First-principles data

COOH adsorbed on Cl-precovered Ir(111) with 7.8 Cl atoms per nm², 1.03 nm² cell / rev-vdW-DF2 (remark: the layer rearranges into a higher form than its reference, and a lower one may exist; the search may have missed a lower arrangement of the layer) / net Bader charge on the adsorbate: -0.20 e / work function change on adsorption: 0.04 eV / highest harmonic wavenumber of the adsorbate: 2883 cm-1
tetragonal (P42/nmc) HfO2 with Sr on 3.12% of the cation sites and Mo on 3.12% of the cation sites, stress-free, one quasi-random Hf30SrMoO64 cell / GGA-PBEsol (remark: the same calculation in r2SCAN+rVV10 missed its lab check; the tetragonal cell is distorted, and is tetragonal only on average; the cell is held, and may deform if free; linear only in small fields) / mean static permittivity (at fixed strain): 42.2 / lowest principal static permittivity (at fixed strain): 20.7 / middle principal static permittivity (at fixed strain): 44.7 / highest principal static permittivity (at fixed strain): 61.1
hydroxylated monoclinic ZrO2(001), with 7.5 bridging OH per nm², band of the bend of OH bonded to two Zr (the 3rd highest in wavenumber of 4 such; 3 modes per cell) at the reacting site before the step O-H* + SiMe3(NMe2) → O-SiMe3* + HNMe2, 1.1 nm² cell / GGA-PBEsol (remark: such values missed their lab check in r2SCAN+rVV10; less sure, as it couples to atoms that were held) / harmonic wavenumber (intensity-weighted mean): 602 cm-1
SiHCl3* → SiCl3* + H* on the Si-terminated CoSi2(111) surface with 0.7 iPr-DAD/nm² preadsorbed, 1.49 nm² cell, iPr-dad: 1,4-diisopropyl-1,4-diazabutadiene / r2SCAN+rVV10//rev-vdW-DF2 (remark: the same calculation in rev-vdW-DF2 missed its lab check on clean surfaces' barriers; DFT didn't follow the whole path; the clean surface's cell may differ in width) / energy of the transition state less that on the clean surface, both relative to the gas: -0.31 eV
decomposition of adsorbed Si3H8 to adsorbed SiH3SiH2SiH2 and adsorbed H on silicon-terminated tetragonal WSi2(112) with 14.5 extra silicon atoms preadsorbed per square nanometer, 1.24 nm² cell / harmonic transition-state theory on rev-vdW-DF2 (remark: this method missed its lab check on clean surfaces' barriers; the surface itself rearranges; the layer rearranges into a lower form than its reference; an adsorbed state may be short-lived; the barrier may be far too high, as the path may not begin at the reactant's lowest pose; the search may have missed a lower arrangement of the layer) / log10 of the forward rate constant in s⁻¹ (200 °C): 5.3 / log10 of the forward rate constant in s⁻¹ (300 °C): 6.4 / log10 of the forward rate constant in s⁻¹ (400 °C): 7.1
low quartz (SiO2), defect pair of Ga at the Si position and Cu at an interstitial site, charge -1, spin 1/2, about C1 symmetry, nucleus: O with 2 Si at 1.62 Å, 3.0 Å from the atom with the most spin / DD-PBE0 on HSE06 geometries (remark: this charge is never the stable one) / isotropic ¹⁷O hyperfine coupling a: -17.0 MHz / axial ¹⁷O hyperfine coupling b (A∥ = a + 2b): -1.86 MHz / quadrupole coupling eQVzz/h of ¹⁷O: -5.72 MHz / net spin on the atom (in its Voronoi cell): 0.022 electrons
elementary step SiIOH* + * → OH* + SiI* on Si-terminated Mo5Si3(110) / rev-vdW-DF2 (remark: this method missed its lab check; the barrier may be too low, as DFT didn't follow the whole path) / activation barrier from the adsorbed reactant: 0.82 eV
clean Si0.75Ge0.25(001)-2×1, band of the bend of SiH bonded to three Si (2 modes per cell) at the reacting site after the step PH3(g) → PH2* + H* (at the two atoms of one dimer (bare Si and bare Si)), 2.4 nm² cell / rev-vdW-DF2 (remark: not checked against measurements; the product may have lower forms) / infrared intensity (per cell, field normal to the surface): 0.1 km/mol